{"compound": "(31-43) boundary between twin-related grains of WC in the WC crystal structure", "method": "DFT-PBEsol", "remark": "not checked against measurements", "ideal work of separation [J/m2]": 5.38}